crystal, symmetry, method, enthalpy of formation [eV atom⁻¹]
MoRu3Co2, P-6m2, DFT (PBEsol), 0.15
CaGa2SiP4, I-42m, OFR2, -0.44
Zr4Te3Se, C2, DFT (PBEsol), -1.07
Pb3Zr2SnO9, P3m1, DFT (PBEsol), -2.18